the reaction SiHCl3* → SiCl3* + H* on Co/Si-terminated CoSi(100) precovered with 1.9 (EtCp) per nm² (lateral cell area: 1.56 nm²) was studied in RPBE//rev-vdW-DF2 (remark: it binds differently on the clean surface; the clean surface's cell may differ in width; the clean surface's value is doubtful), where its TS energy shift, covered minus clean surface, gas-referenced equals 1.14 eV. Within rev-vdW-DF2, the AlClI2* → AlClI* + I* step on a θ-CuAl2(101) slab with mixed Al/Cu termination is found to have a TS Al···I distance (bond cleavage) of 3.09 angstrom, an absolute value of the transition-state imaginary frequency, frozen slab of 31 cm^-1, a q_Bader(ads) at the TS of -0.27 e and a ΔZPE‡ (forward) of 0.00 eV. The removal of one surface atom as Ir(g) on Ir(100) + 3.4 Br/nm² (adsorbed on the bare surface) (A = 1.18 nm² per surface cell) was studied in RPBE//r2SCAN+rVV10 (remark: not checked against measurements; an upper bound), where its E_rem, lowest value among the sites found, any ligands sourced from the surface equals 6.49 eV. Within harmonic transition-state theory on rev-vdW-DF2, the reaction CHC* → CH* + C* on Mo/Si-terminated tetragonal MoSi2(110) (remark: this method missed its lab check on barriers) is found to have a 200 °C forward rate constant, log10(k/s⁻¹) of 0.9, a 300 °C forward rate constant, log10(k/s⁻¹) of 3.0, a 400 °C forward rate constant, log10(k/s⁻¹) of 4.5 and a log10 of the reverse rate constant in s⁻¹ at 300 °C, per site at unit coverages of -5.3.